Calculated properties

copper in Fm-3m, Al-P complex formed by replacing two Cu atoms with one Al and one P, 108-site supercell / r2SCAN (remark: this method missed its lab check on indium's pairs in Cu and Ag; may not be converged with the k-mesh) / binding energy of the lowest-energy configuration found (positive = attractive): -0.004 eV